Computed values

We ran PBE0-D3(BJ) on r2SCAN+rVV10 geometries on the reaction Se-Se + HF → Se-F + H-Se of one molecule with one Se-Se bond in glassy GeSe2 (at one 2.36 Å bond picked as typical, with the attacked Se bonded to 1 Se and 1 Ge, and the leaving Se to 1 Ge and 1 Se at an angle of 98° to the bond) (remark: a learned potential made the glass) and found that its calculated E_g(Γ) before the molecule arrives is 2.36 eV and its calculated cell bandgap at the Γ point with the molecule adjacent, prior to reaction is 2.35 eV.

When a Li atom occupying an In lattice site (Li_In) in bixbyite indium sesquioxide (charge -1, spin 1/2, on the In site with 6 O at a mean 2.19 Å, about C1 symmetry, nucleus: In with 6 O at 2.13 to 2.26 Å, 2.26 Å from the atom with the most spin) is calculated with DFT-HSE06 (remark: this charge is never the stable one; the isotropic part lacks core polarization), the principal ¹¹⁵In hyperfine coupling constant of smallest magnitude is -63.9 MHz, the A(¹¹⁵In) principal value (second largest in magnitude) is -66.4 MHz and the largest-magnitude principal component of the indium-115 hyperfine interaction is -72.4 MHz.

We ran HSE06 on r2SCAN+rVV10 geometries on a freestanding HfO2 membrane with (011) faces and 8 cation layers, derived from the polar oIII polymorph (Pca2_1) (polar axis c, with 1 × (F⁻ added on the positive face and H⁺ added on the negative face) per 37 Å² cell) (remark: not checked against measurements; rough, as the bare film leaves this phase) and found that its total-energy change per pair of compensating surface charges, relative to the bare film, with HF consumed (negative if favored) is -1.450 eV.

When the gas-phase dissociative ionization e⁻ + WCp(CO)(NO) → WCp(NO) + CO⁺ + 2 e⁻ is calculated with PBE0-D3(BJ)//ωB97X-D3(BJ) (remark: not checked against measurements; the double hybrid and the other functionals disagree; a ground state's spin is unsure), the thermodynamic energy threshold E_thr at 0 K is 16.56 eV.

When thermal ALD of Mo on Mo(110) from MoO2(acac)2, then NH3, then H2 (doses: 10 Pa for 2 s then 100 Pa for 10 s then 100 Pa for 10 s, with 5 s purges, acac: acetylacetonate) is calculated with a mean-field microkinetic model on r2SCAN+rVV10//rev-vdW-DF2 (worse than guessing on published processes) (remark: this model missed its lab check; the model has no sink for the precursor's carbon, so any that stays limits growth; no growth of Mo, with solid MoC favoured; that may be false, as this functional puts deposition too far uphill; not yet steady), the net Mo GPC at 400 °C is 0.012 atoms/nm².

When an O atom (neighbours Ga at 1.83 Å (which has 4 O), In at 2.07 Å (5 O), In at 2.27 Å (5 O); 2.6 Å from the defect) at interstitial H (charge -1; as H on metal; nearest metals In at 1.9 Å, In at 2.0 Å, In at 3.6 Å, In at 3.7 Å and In at 3.7 Å) in amorphous InGaZnO4 of low density (5.53 g/cm³) is calculated with LAK ΔSCF on r2SCAN geometries (remark: not checked against measurements; a learned potential made the glass; usually not the lowest form at this charge; without the cell's charged background, about 0.2 eV higher per unit of positive charge), the O 1s XPS binding energy shift vs. the mean over O atoms in the defect-free film is -0.62 eV.

When a rutile-type TiO2–ZrO2 superlattice with (001) interfaces (3 and 1 cation planes in turn, stress-free, space group Imma, the ideal rutile cell's axes a ≤ b) is calculated with DFT-PBEsol (remark: the same calculation in PBEsol on the r2SCAN+rVV10 structure missed its lab check), the aa component of the electronic dielectric tensor is 6.26, the electronic dielectric constant ε_∞ along b is 6.26 and the electronic (ion-clamped) permittivity along c is 7.41.

When an Al atom occupying a Zr lattice site (Al_Zr) in hafnium zirconate [#7] (polar orthorhombic phase, Hf and Zr in alternate (001) planes, charge 0, spin 1/2, about C1 symmetry, nucleus: Hf with 7 O at 2.01 to 2.35 Å, 2.35 Å from the atom with the most spin) is calculated with r2SCAN on HSE06 geometries (remark: a lower, rearranged state exists; the isotropic part lacks core polarization), the ¹⁷⁷Hf isotropic hyperfine parameter a_iso is -9.62 MHz and the b(¹⁷⁷Hf) in A∥ = a + 2b is -0.13 MHz.

When the gas-phase dissociation BMe(OiPr)⁺ → B(OiPr)⁺ + CH3 is calculated with ωB97M-V//ωB97X-D3(BJ) (remark: not checked against measurements), the dissociation energy at 0 K is 5.62 eV.

We ran transition-state theory on r2SCAN+rVV10 (no better than guessing on published processes) on the initial uptake of HfI4 after the inhibitor acetylacetone (enol) (100 Pa; a layer with a one-molecule gap in each cell wherever it stays) on bare Ru(0001) versus amorphous HfO2 with 6.7 OH per nm² (precursor at 10 Pa) (remark: this method missed its lab check on sticking probabilities; first steps on ideal surfaces, not a film's selectivity; one patch of a glass that a learned potential made; this approach missed its lab check on selectivity; uptake on HfO2 is rough; uptake on Ru(0001) may be too high) and found that its log10 uptake rate on Ru(0001) minus log10 uptake rate on HfO2 at 250 °C is 3.8 and its log10 uptake rate on Ru(0001) minus log10 uptake rate on HfO2 at 350 °C is 4.1.

We ran scalar-relativistic CCSD(T) on the Mg–Tc pair (neutral atoms, isolated) (lowest electronic state found, head-on collision, by centre-of-mass energy) (remark: not checked against measurements; less sure, as one determinant describes the pair poorly) and found that its distance of closest approach r_0 at E = 100 eV is 0.988 Å and its distance of closest approach r_0 at E = 300 eV is 0.728 Å.

We ran rev-vdW-DF2 on the band of the Si-H stretch of SiH3 bonded to Ge (2 modes per cell) at the reacting site after the step Si2H6(g) → SiH3* + SiH3* (at two bonded surface atoms (bare Ge and bare Ge)) on Si(110) slab with H atoms on the remaining surface sites (1.3 nm² cell) (remark: the product may have lower forms) and found that its intensity-weighted band center in the harmonic approximation is 2176 cm-1.